First-principles data

| formula | case | method | remark | smallest bond length d(Sn–O) [Å] | longest Sn-O bond distance [Å] | d(Sn–O_ads) [Å] |
|---|---|---|---|---|---|---|
| bare rutile SnO2(110) | surface Sn atom (bonded to 5 O, and to O of the adsorbate; 1.5 Å below the adsorbate-free surface's top heavy atom; one of 2 alike) beside reacted hexafluoroacetylacetone (enol) (split into C5HF6O2 (on Sn) and H (on O)), coverage 0.78 per nm² | r2SCAN+rVV10 | other products may be lower | 2.04 | 2.07 | 2.11 |